Simulation summary

We ran DFT (r2SCAN) on W5Si3 (pentatungsten trisilicide) (No. 129) and found that its shear modulus of elasticity is 184 GPa and its Young's modulus of elasticity is 451 GPa.

When Mn2Cd5O8 (No. 71) is calculated with r2SCAN+U, the shear modulus of elasticity is 52 GPa and the Young's modulus of elasticity is 139 GPa.

When ZnGe2F6 (No. 31) is calculated with r2SCAN+rVV10, the shear modulus of elasticity is 21 GPa and the Young's modulus of elasticity is 51 GPa.

When Ir3Co2 (No. 194) is calculated with DFT (r2SCAN), the shear modulus of elasticity is 177 GPa and the Young's modulus of elasticity is 443 GPa.

When Os4Ni2Ca2KP6 (No. 139) is calculated with DFT (r2SCAN), the shear modulus of elasticity is 53 GPa and the Young's modulus of elasticity is 133 GPa.

We ran r2SCAN+rVV10 on Co2KSb2 (No. 139) and found that its shear modulus of elasticity is 18 GPa and its Young's modulus of elasticity is 45 GPa.

We ran DFT (r2SCAN) on Al2ScGdO6 (No. 26) and found that its shear modulus of elasticity is 122 GPa and its Young's modulus of elasticity is 308 GPa.

We ran r2SCAN+U on CaMn(CO3)2 (R-3) and found that its shear modulus of elasticity is 39 GPa and its Young's modulus of elasticity is 103 GPa.

When MoBO3 (R-3c) is calculated with r2SCAN+U, the shear modulus of elasticity is 81 GPa and the Young's modulus of elasticity is 214 GPa.

When BiVO4 (BVO) (No. 142) is calculated with DFT-PBEsol, the shear modulus of elasticity is 31 GPa and the Young's modulus of elasticity is 83 GPa.

When Ba2AgBiO6 (Fm-3m) is calculated with r2SCAN+rVV10, the shear modulus of elasticity is 41 GPa and the Young's modulus of elasticity is 110 GPa.

We ran r2SCAN+rVV10 on Mg3WN4 (Pmn21) and found that its shear modulus of elasticity is 66 GPa and its Young's modulus of elasticity is 169 GPa.

We ran DFT (r2SCAN) on Co3As (No. 225) and found that its shear modulus of elasticity is 67 GPa and its Young's modulus of elasticity is 180 GPa.

We ran DFT (r2SCAN) on Zr2Hf2MgLi6N8 (No. 166) and found that its shear modulus of elasticity is 127 GPa and its Young's modulus of elasticity is 298 GPa.

We ran r2SCAN+U+rVV10 on Fe17O18 (No. 2) and found that its shear modulus of elasticity is 66 GPa and its Young's modulus of elasticity is 175 GPa.

When BaBr2F8 (barium tetrafluorobromate) (No. 82) is calculated with DFT (r2SCAN), the shear modulus of elasticity is 6 GPa and the Young's modulus of elasticity is 17 GPa.